DFT results

Formula & Space group & Theory & Result \\
\hline
PrRh4B4 & No. 137 & r2SCAN meta-GGA & Pr 5d partial density of states at the Fermi level per eV per Pr atom 0.55; Rh 4d partial density of states at the Fermi level per eV per Rh atom 0.60; B 2p partial density of states at the Fermi level per eV per B atom 0.31 \\
HfAu3Al & Pm-3m & r2SCAN meta-GGA & Al quadrupolar coupling magnitude 1.10 MHz; highest ν_NQR(Al) 0.331 MHz \\
Na2LaCeSe4 & No. 10 & r2SCAN+rVV10 & n(Se 4p) per atom summed over filled states 4.8; selenium 4p band centre (filled states only, valence band top at zero) -2.68 eV \\
ThVN3 & No. 1 & r2SCAN meta-GGA & ⟨q_Bader⟩(Th) 2.52 e; ⟨q_Bader⟩(V) 1.99 e; ⟨q_Bader⟩(N) -1.50 e \\